Computed values

Compound & Symmetry & Theory & Result \\
\hline
LiBe2AlO4 & No. 160 & HSE06 & theoretical band gap 9.04 eV \\
nickel germanate & No. 227 & PBEsol+DMFT at 600 K & magnetic ions' share of the states at the poorer edge of that gap 0.00 % \\
Co4BeSi8 & No. 65 & r2SCAN & net magnetic moment 0.00 μB per atom \\
cobalt oxyfluoride & No. 11 & r2SCAN+U+rVV10 & formation energy -1.42 eV per atom \\